Simulation summary

Cd3ZnLaNaP4 (Pm, No. 6) / DFT-PBEsol / volume: 21.6 Å³ per atom
PdPtFe2 (P4/mmm, No. 123) / EAM (force field) / volume: 13.1 Å³ per atom